Calculated properties

1. ZrSe2Cl2 (space group C2/m): HSE06 calculated smallest valence-to-conduction band separation at the same k-point 1.76 eV